Calculated properties

We ran HISS on W on Si's site near the interface of SiO2 on Si(001) (model 3) (1.4 Å from interface 2 in a-SiO2, coordinated by 4 O) (remark: one site in one model; one charge is only metastable; includes a wider rearrangement of the stack; the same calculation in HSE06 missed its lab check) and found that its thermodynamic transition level ε(0/-1) relative to the Si valence band maximum is 2.26 eV.
When gaseous CoCp(chd) (name: (1,3-cyclohexadiene)(cyclopentadienyl)cobalt) is calculated with ωB97X-D3(BJ), the zero-point vibrational energy (ZPVE) is 5.773 eV.
When a substitutional Pt impurity at the C site in 4H-silicon carbide [P63mc, no. 186] (4H, C(k) site, q = +2) is calculated with r²SCAN + T-matrix (remark: not checked against measurements; the defect's scattering is probably a little low; a charged defect's resonance can depend on the cell's size), the lowest resonant phonon-scattering frequency, sharp or broad, from the scattering phase shifts is 1.8 THz.
We ran rev-vdW-DF2 on NH* on Al/Ru-terminated RuAl(110) (remark: this method missed its lab check) and found that its ΔE_form (ref. NH3(g) and H2(g)) is -0.56 eV.
We ran DD-r²SCAN on a substitutional Ru impurity at the In site in zinc blende indium phosphide [F-43m, no. 216] (net spin moment: 0 μB for charge +1, 1 μB for charge 0) (remark: such values missed their lab check) and found that its E_em for electron capture at q = +1 (vertical, if radiative) is 0.42 eV, its vertical absorption energy for exciting an electron from the defect at charge 0 to the conduction band is 0.79 eV, its vertical emission energy for radiative capture of a hole by the defect in charge state 0 is 0.68 eV and its vertical optical transition energy for hole ionization at q = +1 is 1.06 eV.
We ran DFT-r2SCAN on a Ru atom (bonded to 12 Ru at 2.61 to 2.73 Å; 4.2 Å into the electrode from the electrode's outer plane) in a stack of amorphous Al2O3 between Ru(0001) electrodes (remark: one small model of the interface; the stack has a lower, rebuilt form) and found that its ground-state QTAIM charge of Ru is -0.01 e.
When polar orthorhombic (Pca21) HfO2 with La on 6.25% of the cation sites and Ta on 6.25% of the cation sites ((001) film at +2% biaxial strain, one quasi-random Hf28La2Ta2O64 cell, uniform polarization reversal through the tetragonal structure) is calculated with HSE06 on r²SCAN+rVV10 geometries (remark: the tetragonal structure is no minimum here, so the path may pass by others), the calculated energy band gap (at the transition state) is 5.58 eV.
We ran LAK on r²SCAN geometries on the O atom (of those within 4 Å) whose 1s level changes most at an O vacancy (charge +2) in amorphous InGaZnO4 quenched at 3 K/ps (remark: such values missed their lab check; a learned potential made the glass; some sites aren't minima in HSE06; some sites include a lasting rearrangement of the glass) and found that its absolute value of C_Q(¹⁷O), averaged over 38 sites is 3.60 MHz, its ¹⁷O NMR quadrupolar coupling magnitude abs(C_Q), lowest of 38 sites is 1.39 MHz, its unsigned ¹⁷O QCC (C_Q), max. over 38 sites is 6.43 MHz, its 1σ scatter of absolute ¹⁷O C_Q values over 38 sites is 1.27 MHz, its average absolute ¹⁷O quadrupole coupling constant C_Q for the 4 sites where O is bonded to 2 In and 2 Ga is 2.48 MHz and its mean abs(C_Q) of ¹⁷O over 5 sites coordinated by 2 In, 1 Ga and 1 Zn is 2.70 MHz.
We ran DFT-r2SCAN on the recoil ejection of WH from the surface of (110)-oriented tungsten with 21.2 × 10¹⁴ hydrogen atoms/cm² added to its bare surface (outward-normal kick to the whole WH group incl. shared ligands, 10 W-W, 3 W-H and 1 H-W bonds to the surface, W 1.21 Å below the highest atom, 0.85 nm² cell, 0 K) and found that its mean W-W bond length between it and the surface before the kick is 2.94 Å, its ⟨d(W-H)⟩ to the surface before the kick is 1.92 Å, its d(H–W) for the bond to the surface before the kick is 1.86 Å, its intra-group W-H bond length in the unkicked structure is 1.92 Å, its initial net Bader charge of the group is 0.23 e and its Bader charge on the kicked W atom before the kick is 0.56 e.
We ran r²SCAN+rVV10 on the band of the rock of CH3 bonded to C (mixed with the skeletal bend at C bonded to three C and O; skeletal bend at Hf bonded to two Cl and three O; the 5th highest in wavenumber of 5 such; one mode per cell) at the reacting site after the step O-HfCl3* + tBuOH → O-HfCl2(OtBu)* + HCl (earlier: HfCl4 binds at O-H and loses Cl as HCl) on α-cristobalite SiO2(101) surface with 4.9 single silanol groups per nm² (1.6 nm² supercell) (remark: such values missed their lab check in r2SCAN+rVV10; the product may have lower forms) and found that its harmonic normal-mode frequency is 464 cm-1 and its harmonic vibrational frequency upon H-to-D isotopic substitution is 397 cm-1.
When an O atom (bonded to 1 Ga and 2 Zn; 3.95 Å from the defect) at an O vacancy (charge 0; the missing O was bonded to 3 Ga; nearest metals Ga at 1.6 Å, Ga at 1.7 Å, Ga at 2.4 Å, Zn at 3.0 Å and Zn at 3.4 Å) in amorphous Ga-Zn mixed oxide with a molar Ga-to-Zn ratio of 1:1 is calculated with HSE06 on r²SCAN geometries (remark: such values missed their lab check; a learned potential made the glass), the ¹⁷O quadrupole coupling constant (C_Q) is 4.97 MHz.
We ran DFT-HSE06 on a substitutional In impurity at the Hf site complexed with a substitutional Lu impurity at the Hf site in monoclinic hafnium oxide [P21/c, no. 14] (charge -1, spin 1/2, about C1 symmetry, nucleus: O with 1 Hf at 2.10 Å, 1 Lu at 2.23 Å and 1 In at 2.28 Å, with the most spin) (remark: this charge is never the stable one) and found that its oxygen-17 hyperfine interaction tensor eigenvalue closest to zero is 80.0 MHz, its intermediate-magnitude principal value of the ¹⁷O hyperfine tensor is 81.6 MHz, its ¹⁷O HFC principal value A_ii (greatest in magnitude) is -290 MHz and its A_iso^core(¹⁷O) is 105 MHz.
We ran transition-state theory on r²SCAN+rVV10 on one adsorbed Zn atom on an Au(111) substrate (remark: this method missed its lab check on barriers) and found that its hopping rate per path in the easiest direction at 25 °C is 4.5e+10 s⁻¹ and its hopping rate per path in the easiest direction at 100 °C is 9.7e+10 s⁻¹.
When a surface O atom (bonded to H and 2 Zn; 1.9 Å below the adsorbate-free surface's top heavy atom) beside reacted hexafluoroacetylacetone (enol) (split into C5HF6O2 (on Zn) and H (on O)) on fluorinated wurtzite ZnO(10-10) with 11.9 F per nm² (surface coverage 0.75 nm⁻²) is calculated with PBEsol ΔSCF on r²SCAN+rVV10 geometries (remark: its lab check passed, but had no case like this; the surface is metastable, as it has a lower form; other products may be lower), the O 1s binding energy (referenced to the vacuum level of the adsorbate-free surface, calibrated to one measured line) is 538.65 eV and the O 1s binding energy shift relative to the substrate peak is 1.46 eV.
When the [Hf(C6H4O2)2(OH)(H2O)2]⁻ anion in water (pentagonal bipyramidal, singlet, ligand bound by 4 phenolic O; ligand, in any protonation state: catecholate) is calculated with ωB97M-V/SMD//B3LYP-D4 with no outer waters, the intrinsic atomic orbital partial charge on hafnium is 1.68 e, the mean intrinsic atomic orbital charge per catecholate ligand is -1.26 e, the average IAO charge per water ligand is 0.17 e, the net charge of the coordinated OH group in the intrinsic atomic orbital basis is -0.50 e and the partial charge on the most positive H atom from intrinsic atomic orbital analysis is 0.438 e.
When a Si vacancy with added 4 H near the interface of HfO2/SiO2 on Si(001) (depth 3.0 Å in the Si, upper (001) face against SiO2, interface 1) is calculated with DFT-HSE06 (remark: one site in one model; shallow levels aren't counted), the single stable charge state over the full range of E_F in the Si gap is 0.00 e.
When one impact of a neutral 5 eV H atom on clean Si0.5Ge0.5(100)-p(2×2) surface with buckled dimers (target at 0 K, bombarded at normal incidence, line of incidence 0.80 Å from Ge in the surface plane and 1.81 Å from Ge 1.5 Å beneath it, depth zero at the highest host atom, negative on the vacuum side) is calculated with r²SCAN molecular dynamics (remark: one trajectory, not a mean), the kinetic energy of the substrate at t = 10.4 fs is 0.23 eV, the kinetic energy of the substrate at t = 12.3 fs is 0.22 eV, the kinetic energy of the substrate at t = 18.4 fs is 0.20 eV, the kinetic energy of the substrate at t = 23.8 fs is 0.20 eV, the kinetic energy of the substrate at t = 31.4 fs is 0.20 eV and the kinetic energy of the substrate at t = 37.5 fs is 0.17 eV.
We ran rev-vdW-DF2 on the ZrBr2* + H* → ZrBr* + HBr* step on Al-terminated ZrAl3(110) with the D0₂₃ structure (remark: this method missed its lab check) and found that its E_TS − E_IS, with the reactants adsorbed separately as the initial state is 2.01 eV.
When an O atom (bonded to 1 In and 2 Ga; 3.34 Å from the defect) at an O vacancy (charge +2; the missing O was bonded to 1 In and 3 Ga; nearest metals In at 2.0 Å, Ga at 2.3 Å, Ga at 2.3 Å, Ga at 2.6 Å and Ga at 3.4 Å) in a-In–Ga–Zn–O with cation ratio In:Ga:Zn = 1:2:1 is calculated with DFT-r2SCAN (remark: not checked against measurements; a learned potential made the glass; includes a lasting rearrangement of the glass; without the cell's charged background, about 0.2 eV higher per unit of positive charge; with the core hole its sign may differ), the O 1s XPS binding energy shift (initial-state approximation) referenced to the mean of all O sites in the defect-free film is 0.52 eV and the initial-state chemical shift of the O 1s XPS binding energy from the same atom's defect-free value is 0.11 eV.
We ran RPBE-D3//r²SCAN+rVV10 on CoCp2 adsorbed on a free monolayer of WSe2 (coverage 0.66 × 10¹⁴ cm⁻², molecular state) (remark: not checked against measurements; the gap nearly closes, so it's sensitive to the cell and method) and found that its adsorption energy, defined as E(adsorbate/surface) − E(surface) − E(free adsorbate) is -0.60 eV.
We ran DFT-HSE06 on a substitutional Hg impurity at the Zr site in m-zirconia (charge -1, spin 1/2, about C1 symmetry, nucleus: O with 3 Zr at 2.15 to 2.25 Å and 1 Hg at 2.22 Å, 4.37 Å from the atom with the most spin) (remark: this charge is never the stable one) and found that its integrated p spin density inside the atomic PAW sphere is 0.076 electrons.
When vanadium-doped 2H-MoTe2 (P63/mmc) at a doping concentration of 1.6×10²¹ cm⁻³ (12.5% of Mo sites) (ordered uncharged dopants in a bulk layered crystal, r2SCAN+rVV10-optimized lattice of the undoped material, spin-orbit effects ignored) is calculated with HSE06 on r²SCAN+rVV10 geometries (remark: not checked against measurements), the calculated host bandgap before doping is 1.181 eV and the calculated energy gap between the highest occupied and lowest unoccupied bands of the doped cell on the k-point mesh is 0.321 eV.
When perovskite BaZrO3 with 2 In substituting for Zr and 1 O vacancy per 8 formula units (lowest-energy supercell configuration found, free of stress, orthorhombic Pmm2, pseudocubic cell edges a ≤ b ≤ c) is calculated with DFT (LDA) (remark: not checked against measurements), the a-axis lattice constant is 4.134 Å, the unit cell parameter b is 4.144 Å, the c lattice parameter is 4.156 Å, the unit-cell volume per formula unit (V/Z) is 71.20 Å3 and the mean angle subtended at a shared anion by adjacent octahedral cations is 169.6 deg.
We ran r²SCAN with half a core hole on an O atom (neighbours Zn at 1.90 Å (which has 4 O), Zn at 1.91 Å (4 O), Zn at 1.96 Å (4 O), In at 2.17 Å (6 O)) in amorphous In-Zn mixed oxide with a molar In-to-Zn ratio of 1:3 (defect-free, melt-quenched sample 5, broadened by 1 eV, energy scale aligned to the experimental peak of ZnO) (remark: not checked against measurements; a learned potential made the glass) and found that its O K-edge XANES peak height (absolute cross section, peak 1 of 4) is 1.10 Mb, its O K-edge absorption cross section at the 2nd of 4 peaks is 1.17 Mb, its photoabsorption cross-section σ at the 3rd of 4 O K-edge peaks is 0.54 Mb and its O K-edge XAS peak cross-section (peak 4 of 4) is 0.53 Mb.